Crystal; Space group; Theory; Result; experimental value
hexagonal lanthanum(III) oxide; P-3m1; r2SCAN; calculated band gap 4.23 eV; band gap 6.0 eV
C2 Si1 Sn1; P-4m2; PBE; lowest optical phonon at the zone centre (negative if imaginary) 237.3 cm⁻¹; -